Computed values

Q: What does OFR2 give for PbMg₅Ge₆O₁₈ [C2/c, monoclinic] (far pair) (remark: doubtful: it includes the strain energy of another functional's geometry)?
A: The interaction energy of the pair (negative for attraction) is -0.307 eV.